## Pt9VMg2 (P4/mmm)
DFT (r2SCAN) results
average QTAIM atomic volume of Mg: 4.9 Å3
average QTAIM atomic volume of V: 8.9 Å3
average QTAIM atomic volume of Pt: 17.9 Å3

## MnCuLa2S5 (Cmc21)
DFT (r2SCAN) results
average QTAIM atomic volume of La: 20.3 Å3
average QTAIM atomic volume of Cu: 12.6 Å3
average QTAIM atomic volume of Mn: 10.9 Å3
average QTAIM atomic volume of S: 24.7 Å3

## RhPd2Te6 (C2/m)
r2SCAN+rVV10 results
average QTAIM atomic volume of Pd: 18.6 Å3
average QTAIM atomic volume of Rh: 18.0 Å3
average QTAIM atomic volume of Te: 27.6 Å3

## Sr4PI5 (C2/m)
r2SCAN+rVV10 results
average QTAIM atomic volume of Sr: 20.4 Å3
average QTAIM atomic volume of P: 44.4 Å3
average QTAIM atomic volume of I: 54.5 Å3

## PbBa3Cl4F4 (P4mm)
DFT (r2SCAN) results
average QTAIM atomic volume of Ba: 24.0 Å3
average QTAIM atomic volume of Pb: 22.1 Å3
average QTAIM atomic volume of Cl: 30.5 Å3
average QTAIM atomic volume of F: 13.9 Å3

## In3AgCa3 (C2/m)
DFT (r2SCAN) results
average QTAIM atomic volume of Ca: 16.2 Å3
average QTAIM atomic volume of Ag: 30.0 Å3
average QTAIM atomic volume of In: 39.4 Å3

## ordered Mg1.5Zn2.5Ga3 (Pmmn)
DFT (r2SCAN) results
average QTAIM atomic volume of Mg: 6.8 Å3
average QTAIM atomic volume of Zn: 18.5 Å3
average QTAIM atomic volume of Ga: 20.9 Å3

## BiCa3P (P4/mbm)
r2SCAN+rVV10 results
average QTAIM atomic volume of Ca: 16.2 Å3
average QTAIM atomic volume of Bi: 66.3 Å3
average QTAIM atomic volume of P: 39.7 Å3

## AuPd14Y (P4/mmm)
DFT (r2SCAN) results
average QTAIM atomic volume of Y: 12.6 Å3
average QTAIM atomic volume of Pd: 15.7 Å3
average QTAIM atomic volume of Au: 17.5 Å3

## Ni2Mg2Ca (I4/mmm)
DFT (r2SCAN) results
average QTAIM atomic volume of Ca: 14.6 Å3
average QTAIM atomic volume of Mg: 7.7 Å3
average QTAIM atomic volume of Ni: 32.2 Å3

## cesium cadmium triiodide (C2/m)
r2SCAN+rVV10 results
average QTAIM atomic volume of Cs: 41.4 Å3
average QTAIM atomic volume of Cd: 22.9 Å3
average QTAIM atomic volume of I: 53.2 Å3

## PdLa2As (Cmcm)
r2SCAN+rVV10 results
average QTAIM atomic volume of La: 23.7 Å3
average QTAIM atomic volume of Pd: 29.1 Å3
average QTAIM atomic volume of As: 34.1 Å3

## LiMn5Cl12 (C2/m)
r2SCAN+U+rVV10 results
average QTAIM atomic volume of Li: 3.7 Å3
average QTAIM atomic volume of Mn: 10.8 Å3
average QTAIM atomic volume of Cl: 28.6 Å3

## Al3Tl2RbF12 (R-3m)
DFT (r2SCAN) results
average QTAIM atomic volume of Rb: 22.2 Å3
average QTAIM atomic volume of Tl: 32.0 Å3
average QTAIM atomic volume of Al: 3.0 Å3
average QTAIM atomic volume of F: 14.0 Å3

## AuRhNi14 (Amm2)
DFT (r2SCAN) results
average QTAIM atomic volume of Ni: 10.8 Å3
average QTAIM atomic volume of Rh: 14.1 Å3
average QTAIM atomic volume of Au: 15.9 Å3

## AuPd14Sb (Amm2)
DFT (r2SCAN) results
average QTAIM atomic volume of Pd: 15.3 Å3
average QTAIM atomic volume of Au: 17.1 Å3
average QTAIM atomic volume of Sb: 16.1 Å3

## AlGa4Ni3Y2 (P-4m2)
DFT (r2SCAN) results
average QTAIM atomic volume of Y: 15.4 Å3
average QTAIM atomic volume of Ni: 16.7 Å3
average QTAIM atomic volume of Ga: 18.6 Å3
average QTAIM atomic volume of Al: 10.0 Å3

## Ir2TiSc (P4/mmm)
DFT (r2SCAN) results
average QTAIM atomic volume of Sc: 9.8 Å3
average QTAIM atomic volume of Ti: 8.6 Å3
average QTAIM atomic volume of Ir: 22.4 Å3

## Al4Ga3MgSr2 (P-4m2)
DFT (r2SCAN) results
average QTAIM atomic volume of Sr: 19.7 Å3
average QTAIM atomic volume of Mg: 7.5 Å3
average QTAIM atomic volume of Ga: 30.8 Å3
average QTAIM atomic volume of Al: 20.0 Å3

## ZnNa2AsH (P21/m)
DFT (r2SCAN) results
average QTAIM atomic volume of Na: 10.1 Å3
average QTAIM atomic volume of Zn: 15.9 Å3
average QTAIM atomic volume of As: 38.6 Å3
average QTAIM atomic volume of H: 15.6 Å3

## K2BeO2 (P21/c)
DFT (r2SCAN) results
average QTAIM atomic volume of K: 19.2 Å3
average QTAIM atomic volume of Be: 1.6 Å3
average QTAIM atomic volume of O: 19.7 Å3

## Mg2La4Ca (R-3m)
DFT (r2SCAN) results
average QTAIM atomic volume of Ca: 19.0 Å3
average QTAIM atomic volume of La: 36.4 Å3
average QTAIM atomic volume of Mg: 39.3 Å3

## InZr2Sb3 (P-4m2)
DFT (r2SCAN) results
average QTAIM atomic volume of Zr: 16.1 Å3
average QTAIM atomic volume of In: 22.1 Å3
average QTAIM atomic volume of Sb: 29.9 Å3

## In3Hf2Sc (P4/mmm)
DFT (r2SCAN) results
average QTAIM atomic volume of Sc: 13.9 Å3
average QTAIM atomic volume of Hf: 18.7 Å3
average QTAIM atomic volume of In: 26.1 Å3

## AmAgZnP2 (P3m1)
DFT (r2SCAN) results
average QTAIM atomic volume of Am: 20.3 Å3
average QTAIM atomic volume of Ag: 19.0 Å3
average QTAIM atomic volume of Zn: 14.1 Å3
average QTAIM atomic volume of P: 22.6 Å3

## LaFeGe3 (Cmmm)
DFT (r2SCAN) results
average QTAIM atomic volume of La: 22.0 Å3
average QTAIM atomic volume of Fe: 14.1 Å3
average QTAIM atomic volume of Ge: 21.7 Å3

## Al3ScY2 (P4/mmm)
DFT (r2SCAN) results
average QTAIM atomic volume of Y: 17.7 Å3
average QTAIM atomic volume of Sc: 12.9 Å3
average QTAIM atomic volume of Al: 27.9 Å3

## Ga6PtMg (C2/m)
DFT (r2SCAN) results
average QTAIM atomic volume of Mg: 6.8 Å3
average QTAIM atomic volume of Pt: 26.6 Å3
average QTAIM atomic volume of Ga: 19.0 Å3

## CuKP2Se5 (P21/c)
r2SCAN+rVV10 results
average QTAIM atomic volume of K: 21.7 Å3
average QTAIM atomic volume of Cu: 14.9 Å3
average QTAIM atomic volume of P: 15.3 Å3
average QTAIM atomic volume of Se: 32.3 Å3

## GaPd9Sb2 (P4/mmm)
DFT (r2SCAN) results
average QTAIM atomic volume of Pd: 15.8 Å3
average QTAIM atomic volume of Ga: 12.4 Å3
average QTAIM atomic volume of Sb: 16.9 Å3

## Y2Ga3Si2 (C2/m)
DFT (r2SCAN) results
average QTAIM atomic volume of Y: 15.7 Å3
average QTAIM atomic volume of Ga: 19.7 Å3
average QTAIM atomic volume of Si: 21.9 Å3

## SrYIn (I4/mmm)
DFT (r2SCAN) results
average QTAIM atomic volume of Sr: 25.6 Å3
average QTAIM atomic volume of Y: 25.7 Å3
average QTAIM atomic volume of In: 56.2 Å3